Computed values

r2SCAN+SOC predicts that electrons in TiCu2Te3 (C2/m, no. 12) (remark: The undoped crystal's own electrons and holes change the coefficient by 10 μV/K or more up to 10²⁰ per cm³ at 300 K, up to 10²⁰ at 600 K and up to 10²¹ at 900 K, and the second set's often at heavier doping and lower temperature too. Those values, of which some even have their sign reversed, hang on the overlap, and on giving electrons and holes the same relaxation time. r2SCAN can close a real gap. HSE06 gives these bands a gap of 0.32 eV) has a Seebeck coefficient at 900 K (doping 1e+18 per cm³) of 30 μV/K, a Seebeck coefficient at 900 K (doping 1e+19 per cm³) of 27 μV/K, a Seebeck coefficient at 900 K (doping 1e+20 per cm³) of -2 μV/K and a Seebeck coefficient at 900 K (doping 1e+21 per cm³) of -69 μV/K. HSE06+SOC predicts that holes in CdMgTe2 (P3m1, no. 156) has a Seebeck coefficient at 900 K (doping 1e+18 per cm³) of 634 μV/K, a Seebeck coefficient at 900 K (doping 1e+19 per cm³) of 437 μV/K, a Seebeck coefficient at 900 K (doping 1e+20 per cm³) of 249 μV/K and a Seebeck coefficient at 900 K (doping 1e+21 per cm³) of 91 μV/K. HSE06+SOC predicts that holes in Ir5Ta4Sb5 (I-4, no. 82) has a Seebeck coefficient at 900 K (doping 1e+18 per cm³) of 741 μV/K, a Seebeck coefficient at 900 K (doping 1e+19 per cm³) of 544 μV/K, a Seebeck coefficient at 900 K (doping 1e+20 per cm³) of 347 μV/K and a Seebeck coefficient at 900 K (doping 1e+21 per cm³) of 159 μV/K. HSE06+SOC gives electrons in NaKTe (Pnma, no. 62) a Seebeck coefficient at 900 K (doping 1e+18 per cm³) of -449 μV/K, a Seebeck coefficient at 900 K (doping 1e+19 per cm³) of -256 μV/K and a Seebeck coefficient at 900 K (doping 1e+20 per cm³) of -97 μV/K. r2SCAN+SOC gives electrons in ZnHg3S4 (P-43m, no. 215) (remark: The undoped crystal's own electrons and holes change the coefficient by 10 μV/K or more up to 10¹⁸ per cm³ at 600 K and up to 10¹⁸ at 900 K, and the second set's often at heavier doping and lower temperature too. Those values hang on the gap, and on giving electrons and holes the same relaxation time. r2SCAN usually makes a gap too narrow. HSE06 gives these bands a gap of 1.04 eV) a Seebeck coefficient at 900 K (doping 1e+18 per cm³) of -167 μV/K and a Seebeck coefficient at 900 K (doping 1e+19 per cm³) of -143 μV/K. HSE06+SOC gives holes in ZnY2S4 (Fd-3m, no. 227) a Seebeck coefficient at 900 K (doping 1e+18 per cm³) of 724 μV/K, a Seebeck coefficient at 900 K (doping 1e+19 per cm³) of 526 μV/K, a Seebeck coefficient at 900 K (doping 1e+20 per cm³) of 331 μV/K and a Seebeck coefficient at 900 K (doping 1e+21 per cm³) of 152 μV/K. r2SCAN+SOC predicts that electrons in Mg2Si5N8 (Cc) has a Seebeck coefficient at 900 K (doping 1e+18 per cm³) of -531 μV/K, a Seebeck coefficient at 900 K (doping 1e+19 per cm³) of -334 μV/K and a Seebeck coefficient at 900 K (doping 1e+20 per cm³) of -154 μV/K. r2SCAN+SOC predicts that electrons in Sr2NH (R-3m, no. 166) has a Seebeck coefficient at 900 K (doping 1e+18 per cm³) of -712 μV/K, a Seebeck coefficient at 900 K (doping 1e+19 per cm³) of -514 μV/K, a Seebeck coefficient at 900 K (doping 1e+20 per cm³) of -319 μV/K and a Seebeck coefficient at 900 K (doping 1e+21 per cm³) of -148 μV/K. HSE06+SOC gives holes in CuBaSF (P4/nmm, no. 129) a Seebeck coefficient at 900 K (doping 1e+18 per cm³) of 731 μV/K, a Seebeck coefficient at 900 K (doping 1e+19 per cm³) of 533 μV/K, a Seebeck coefficient at 900 K (doping 1e+20 per cm³) of 334 μV/K and a Seebeck coefficient at 900 K (doping 1e+21 per cm³) of 142 μV/K. r2SCAN+SOC predicts that holes in CaBa2Si4B2O14 (I-42m, no. 121) (remark: The holes are so heavy that they may hop rather than move in bands, which the calculation assumes) has a Seebeck coefficient at 900 K (doping 1e+18 per cm³) of 868 μV/K, a Seebeck coefficient at 900 K (doping 1e+19 per cm³) of 669 μV/K, a Seebeck coefficient at 900 K (doping 1e+20 per cm³) of 471 μV/K and a Seebeck coefficient at 900 K (doping 1e+21 per cm³) of 269 μV/K. HSE06+SOC gives electrons in Hg(NO3)(OH) (P21/c) a Seebeck coefficient at 900 K (doping 1e+18 per cm³) of -590 μV/K, a Seebeck coefficient at 900 K (doping 1e+19 per cm³) of -393 μV/K, a Seebeck coefficient at 900 K (doping 1e+20 per cm³) of -204 μV/K and a Seebeck coefficient at 900 K (doping 1e+21 per cm³) of -63 μV/K. r2SCAN+SOC gives holes in ZrAg2BaS4 (I222, no. 23) a Seebeck coefficient at 900 K (doping 1e+18 per cm³) of 527 μV/K, a Seebeck coefficient at 900 K (doping 1e+19 per cm³) of 337 μV/K and a Seebeck coefficient at 900 K (doping 1e+20 per cm³) of 157 μV/K. HSE06+SOC gives electrons in Al2Se2S (Imm2, no. 44) a Seebeck coefficient at 900 K (doping 1e+18 per cm³) of -604 μV/K, a Seebeck coefficient at 900 K (doping 1e+19 per cm³) of -408 μV/K, a Seebeck coefficient at 900 K (doping 1e+20 per cm³) of -226 μV/K and a Seebeck coefficient at 900 K (doping 1e+21 per cm³) of -89 μV/K. r2SCAN+SOC predicts that electrons in Ca2GeS3 (Immm) has a Seebeck coefficient at 900 K (doping 1e+18 per cm³) of -650 μV/K, a Seebeck coefficient at 900 K (doping 1e+19 per cm³) of -452 μV/K, a Seebeck coefficient at 900 K (doping 1e+20 per cm³) of -258 μV/K and a Seebeck coefficient at 900 K (doping 1e+21 per cm³) of -91 μV/K. r2SCAN+SOC predicts that electrons in SrTa2O11P2 (R-3m, no. 166) has a Seebeck coefficient at 900 K (doping 1e+18 per cm³) of -710 μV/K, a Seebeck coefficient at 900 K (doping 1e+19 per cm³) of -513 μV/K, a Seebeck coefficient at 900 K (doping 1e+20 per cm³) of -323 μV/K and a Seebeck coefficient at 900 K (doping 1e+21 per cm³) of -176 μV/K. r2SCAN+SOC gives electrons in LiAuF4 (C2/c) a Seebeck coefficient at 900 K (doping 1e+18 per cm³) of -859 μV/K, a Seebeck coefficient at 900 K (doping 1e+19 per cm³) of -661 μV/K, a Seebeck coefficient at 900 K (doping 1e+20 per cm³) of -462 μV/K and a Seebeck coefficient at 900 K (doping 1e+21 per cm³) of -262 μV/K. HSE06+SOC gives holes in WBi2O6 (P4_2/mnm, no. 136) a Seebeck coefficient at 900 K (doping 1e+18 per cm³) of 665 μV/K, a Seebeck coefficient at 900 K (doping 1e+19 per cm³) of 468 μV/K, a Seebeck coefficient at 900 K (doping 1e+20 per cm³) of 283 μV/K and a Seebeck coefficient at 900 K (doping 1e+21 per cm³) of 148 μV/K. r2SCAN+SOC gives holes in Sr3O5C (I4/mcm, no. 140) a Seebeck coefficient at 900 K (doping 1e+18 per cm³) of 816 μV/K, a Seebeck coefficient at 900 K (doping 1e+19 per cm³) of 618 μV/K, a Seebeck coefficient at 900 K (doping 1e+20 per cm³) of 422 μV/K and a Seebeck coefficient at 900 K (doping 1e+21 per cm³) of 237 μV/K. HSE06+SOC predicts that holes in CaTiP2O8 (C2/m, no. 12) has a Seebeck coefficient at 900 K (doping 1e+18 per cm³) of 808 μV/K, a Seebeck coefficient at 900 K (doping 1e+19 per cm³) of 610 μV/K, a Seebeck coefficient at 900 K (doping 1e+20 per cm³) of 411 μV/K and a Seebeck coefficient at 900 K (doping 1e+21 per cm³) of 212 μV/K. HSE06+SOC predicts that electrons in β-AgMgSb has a Seebeck coefficient at 900 K (doping 1e+18 per cm³) of 15 μV/K, a Seebeck coefficient at 900 K (doping 1e+19 per cm³) of 15 μV/K, a Seebeck coefficient at 900 K (doping 1e+20 per cm³) of 13 μV/K and a Seebeck coefficient at 900 K (doping 1e+21 per cm³) of -21 μV/K. HSE06+SOC gives holes in SrSiN2 (P2_1/c, no. 14) a Seebeck coefficient at 900 K (doping 1e+18 per cm³) of 741 μV/K, a Seebeck coefficient at 900 K (doping 1e+19 per cm³) of 543 μV/K, a Seebeck coefficient at 900 K (doping 1e+20 per cm³) of 347 μV/K and a Seebeck coefficient at 900 K (doping 1e+21 per cm³) of 166 μV/K. HSE06+SOC gives electrons in ZnHg2S3 (Cmc2_1, no. 36) a Seebeck coefficient at 900 K (doping 1e+18 per cm³) of -374 μV/K, a Seebeck coefficient at 900 K (doping 1e+19 per cm³) of -189 μV/K and a Seebeck coefficient at 900 K (doping 1e+20 per cm³) of -66 μV/K. HSE06+SOC predicts that holes in tetragonal CsAuCl3 perovskite (I4/mmm) has a Seebeck coefficient at 900 K (doping 1e+18 per cm³) of 420 μV/K, a Seebeck coefficient at 900 K (doping 1e+19 per cm³) of 444 μV/K, a Seebeck coefficient at 900 K (doping 1e+20 per cm³) of 254 μV/K and a Seebeck coefficient at 900 K (doping 1e+21 per cm³) of 91 μV/K. r2SCAN+SOC gives electrons in Ca4CN4 (Pnma, no. 62) a Seebeck coefficient at 900 K (doping 1e+18 per cm³) of -572 μV/K, a Seebeck coefficient at 900 K (doping 1e+19 per cm³) of -375 μV/K, a Seebeck coefficient at 900 K (doping 1e+20 per cm³) of -188 μV/K and a Seebeck coefficient at 900 K (doping 1e+21 per cm³) of -66 μV/K. HSE06+SOC predicts that holes in Bi12SiO20 (I23) has a Seebeck coefficient at 900 K (doping 1e+18 per cm³) of 762 μV/K, a Seebeck coefficient at 900 K (doping 1e+19 per cm³) of 564 μV/K, a Seebeck coefficient at 900 K (doping 1e+20 per cm³) of 367 μV/K and a Seebeck coefficient at 900 K (doping 1e+21 per cm³) of 176 μV/K. r2SCAN+SOC predicts that electrons in CdCuAgSiTe4 (I-4, no. 82) (remark: The undoped crystal's own electrons and holes change the coefficient by 10 μV/K or more up to 10¹⁸ per cm³ at 900 K, and the second set's often at heavier doping and lower temperature too. Those values hang on the gap, and on giving electrons and holes the same relaxation time. r2SCAN usually makes a gap too narrow. HSE06 gives these bands a gap of 0.96 eV) has a Seebeck coefficient at 900 K (doping 1e+18 per cm³) of -271 μV/K, a Seebeck coefficient at 900 K (doping 1e+19 per cm³) of -308 μV/K and a Seebeck coefficient at 900 K (doping 1e+20 per cm³) of -162 μV/K. HSE06+SOC predicts that holes in Ba6Mg7F26 (Immm) (remark: The holes are so heavy that they may hop rather than move in bands, which the calculation assumes) has a Seebeck coefficient at 900 K (doping 1e+18 per cm³) of 805 μV/K, a Seebeck coefficient at 900 K (doping 1e+19 per cm³) of 607 μV/K, a Seebeck coefficient at 900 K (doping 1e+20 per cm³) of 409 μV/K and a Seebeck coefficient at 900 K (doping 1e+21 per cm³) of 213 μV/K. r2SCAN+SOC predicts that holes in BiSbF8 (P2_1/m, no. 11) (remark: The holes are so heavy that they may hop rather than move in bands, which the calculation assumes) has a Seebeck coefficient at 900 K (doping 1e+18 per cm³) of 805 μV/K, a Seebeck coefficient at 900 K (doping 1e+19 per cm³) of 606 μV/K, a Seebeck coefficient at 900 K (doping 1e+20 per cm³) of 408 μV/K and a Seebeck coefficient at 900 K (doping 1e+21 per cm³) of 206 μV/K. HSE06+SOC predicts that electrons in SrYO4B (Pnma, no. 62) has a Seebeck coefficient at 900 K (doping 1e+18 per cm³) of -570 μV/K, a Seebeck coefficient at 900 K (doping 1e+19 per cm³) of -373 μV/K, a Seebeck coefficient at 900 K (doping 1e+20 per cm³) of -190 μV/K and a Seebeck coefficient at 900 K (doping 1e+21 per cm³) of -78 μV/K. HSE06+SOC predicts that electrons in Mg2WO5 (Cmcm) has a Seebeck coefficient at 900 K (doping 1e+18 per cm³) of -704 μV/K, a Seebeck coefficient at 900 K (doping 1e+19 per cm³) of -506 μV/K, a Seebeck coefficient at 900 K (doping 1e+20 per cm³) of -311 μV/K and a Seebeck coefficient at 900 K (doping 1e+21 per cm³) of -140 μV/K. HSE06+SOC gives electrons in Ba2AuAs (Fm-3m) a Seebeck coefficient at 900 K (doping 1e+18 per cm³) of -413 μV/K, a Seebeck coefficient at 900 K (doping 1e+19 per cm³) of -407 μV/K, a Seebeck coefficient at 900 K (doping 1e+20 per cm³) of -221 μV/K and a Seebeck coefficient at 900 K (doping 1e+21 per cm³) of -76 μV/K. HSE06+SOC predicts that electrons in Sr2Ca2Bi2Se (I4/mmm) has a Seebeck coefficient at 900 K (doping 1e+18 per cm³) of -304 μV/K, a Seebeck coefficient at 900 K (doping 1e+19 per cm³) of -229 μV/K and a Seebeck coefficient at 900 K (doping 1e+20 per cm³) of -125 μV/K.